Calculated properties

compound & symmetry & system & theory & remark & surface energy σ [J/m2] & measured \\
\hline
iron(001) surface & Fm-3m, #225 & 3.4 Å film & EAM (force field) & - & 1.57 & Fe (Im-3m): mean surface energy 1.95 J/m² \\
H-lanthanum borate(010) surface & P2_1/m, #11 & 7.7 Å film & LDA & doubtful: it includes the strain energy of another functional's geometry & 1.29 & - \\
ordered Hf0.5Zr0.5Si(100) surface & P2_1/m, #11 & 5.3 Å film & MACE-MPA-0 (machine-learned potential) & - & 1.86 & - \\
epsilon-iron monosilicide(001) surface & P2_13, #198 & 4.5 Å film & PBE & doubtful & 2.04 & - \\
TiNiGe2(100) surface & Pmn2_1, #31 & 9.7 Å film & MACE-MPA-0 (machine-learned potential) & - & 1.20 & - \\
TiCrN2 & P4/mmm & (110) surface, 4.2 Å film & PBE & doubtful: it includes the strain energy of another functional's geometry & 1.17 & - \\
ZnSnAsP & Cc & (010) surface, 12.2 Å film & r2SCAN+rVV10 & - & 0.86 & - \\
MgZnO2 & P3m1 & (11-20) surface, 6.5 Å film & PBE & doubtful: it includes the strain energy of another functional's geometry & 1.32 & - \\
cadmium metagermanate(11-20) surface & R-3c, #167 & 10.6 Å film & LAK & doubtful: it includes the strain energy of another functional's geometry & 0.79 & - \\
o-hafnium dioxide(100) surface & Pca2_1, #29 & 10.5 Å film & PW91 & doubtful: it includes the strain energy of another functional's geometry & 1.32 & - \\
Mn2NiZn & P4/mmm & (110) surface, 8.3 Å film & PBE & - & 1.49 & - \\
Ti2VN3 & I4/mmm & (001) surface, 12.5 Å film & vdW-DF & - & 1.12 & - \\
ilmenite-type LN(0001) surface & - & 4.7 Å film & CHGNet 0.3.0+D3(BJ) (machine-learned potential) & - & 0.48 & - \\
rock-salt lithium chloride(110) surface & Fm-3m, #225 & 3.6 Å film & PET-OMat-S (machine-learned potential) & - & 0.21 & - \\
HfTiN(100) surface & Cmmm, #65 & 10.4 Å film & PET-MAD-S 1.6 (machine-learned potential) & - & 2.23 & - \\
ilmenite NiTiO3 & R-3 & (0001) surface, 18.4 Å film & MACE-MPA-0 (machine-learned potential) & - & 1.86 & - \\